Computed values

| formula | case | theory | remark | result |
|---|---|---|---|---|
| uncovered Pt(111) substrate | one impact of a neutral 14.3 eV Xe atom, incident at 45° from the normal, on a line that passes 1.63 Å from Pt at the top and 1.95 Å from Pt at the top, slab at 0 K, depths below the host's highest atom, negative above it | r²SCAN molecular dynamics | one trajectory, not a mean | gain in potential energy (at 89.2 fs) 4.30 eV; gain in potential energy (at 96.3 fs) 4.99 eV; gain in potential energy (at 128.4 fs) 4.53 eV; gain in potential energy (at 171.5 fs) 4.21 eV; gain in potential energy (at 213.3 fs) 4.23 eV; gain in potential energy (at 255.2 fs) 4.01 eV |
| initially bare TiN(100), then modified (N replaced by 3 F: 5.6 per nm²) | recoil ejection of F from the surface, kick along the outward normal to the F atom, which has 1 F-Ti bond to the surface and lies 0.02 Å below the highest atom, 0.71 nm² cell at 0 K, one trajectory after a recoil of 8.328 eV | r²SCAN molecular dynamics | the fragment may still share charge with the slab where its flight was stopped | gain in potential energy (at 54.48 fs) 5.13 eV; gain in potential energy (at 66.41 fs) 5.37 eV |
| Si(100)-(2×1), with one OH and one H on each dimer, and every OH on the same side of the row | recoil ejection of Si(OH) from the surface, kick along the outward normal to the group Si(OH) as a whole, which has 3 Si-Si bonds to the surface and whose Si lies 2.04 Å below the highest atom, 1.18 nm² cell at 0 K, one trajectory after a recoil of 8.674 eV | r²SCAN molecular dynamics | - | gain in potential energy (at 8.67 fs) 0.99 eV; gain in potential energy (at 19.17 fs) 3.08 eV; gain in potential energy (at 29.67 fs) 4.66 eV; gain in potential energy (at 43.17 fs) 5.52 eV; gain in potential energy (at 59.67 fs) 5.69 eV; gain in potential energy (at 79.17 fs) 6.18 eV |
| rearranged form of amorphous SiO2 with F | one impact of a neutral 25 eV H atom, incident along the normal, aimed at a point 0.1 Å from the highest Si atom, on a line that passes 0.89 Å from F 0.8 Å above the top and 0.10 Å from Si 0.4 Å below the top, slab at 0 K, depths below the host's highest atom, negative above it | r²SCAN molecular dynamics | one trajectory, not a mean; a learned potential made the glass | gain in potential energy (at 0.1 fs) -0.01 eV; gain in potential energy (at 1 fs) 0.03 eV; gain in potential energy (at 2 fs) 0.33 eV; gain in potential energy (at 2.9 fs) 1.65 eV; gain in potential energy (at 3.8 fs) 4.57 eV; gain in potential energy (at 4.9 fs) 13.30 eV |
| uncovered W(100) substrate | one impact of a neutral 15 eV He atom, incident along the normal, on a line that passes 1.18 Å from W at the top and 1.37 Å from W 1.5 Å below the top, slab at 0 K, depths below the host's highest atom, negative above it | r²SCAN molecular dynamics | one trajectory, not a mean | gain in potential energy (at 264.1 fs) 9.68 eV |
| β-Si3N4(0001) with 6.0 F and 6.0 NH per nm² | recoil ejection of SiF from the surface, kick 25° from the outward normal at a random open azimuth to the group SiF as a whole, which has 3 Si-N bonds to the surface and whose Si lies 1.28 Å below the highest atom, 1.50 nm² cell at 0 K, one trajectory after a recoil of 21.89 eV | r²SCAN molecular dynamics | - | gain in potential energy (at 6.69 fs) 3.36 eV; gain in potential energy (at 12.6 fs) 6.81 eV; gain in potential energy (at 21.06 fs) 10.02 eV; gain in potential energy (at 30.51 fs) 12.27 eV; gain in potential energy (at 41.41 fs) 13.02 eV; gain in potential energy (at 54.11 fs) 13.24 eV |
| bare Ge(100), with buckled dimers (p(2×2)) | recoil ejection of Ge from the surface, kick along the outward normal to the Ge atom, which has 4 Ge-Ge bonds to the surface and lies 1.62 Å below the highest atom, 1.28 nm² cell at 0 K, one trajectory after a recoil of 9.06 eV | r²SCAN molecular dynamics | - | gain in potential energy (at 10.46 fs) 0.85 eV; gain in potential energy (at 22.62 fs) 2.28 eV; gain in potential energy (at 36.17 fs) 2.65 eV; gain in potential energy (at 50.72 fs) 3.11 eV; gain in potential energy (at 66.25 fs) 3.89 eV; gain in potential energy (at 83.35 fs) 4.75 eV |
| HfO₂(1̄11) (monoclinic, fluorinated, 18.3 F/nm²) | one impact of a neutral 35 eV Ar atom, incident along the normal, aimed at a point 0.1 Å from the middle of the widest gap between the top atoms, on a line that passes 1.73 Å from F 1.0 Å above the top and 1.85 Å from F 0.3 Å above the top, slab at 0 K, depths below the host's highest atom, negative above it | r²SCAN molecular dynamics | one trajectory, not a mean | gain in potential energy (at 32.2 fs) 10.92 eV; gain in potential energy (at 40.4 fs) 9.70 eV; gain in potential energy (at 49.1 fs) 9.11 eV; gain in potential energy (at 58 fs) 12.42 eV; gain in potential energy (at 67 fs) 14.11 eV; gain in potential energy (at 75.9 fs) 13.76 eV |